DFT results

1. HfZrNi2Si4 (P4mm), at 6 GPa: hybrid DFT (HSE06) density of states N(E) averaged over approximately EF ± 0.2 eV 0.407 states/eV per atom
2. VWSiC3 (P3m1): DFT (LDA) density of states N(E) averaged over approximately EF ± 0.2 eV 0.464 states/eV per atom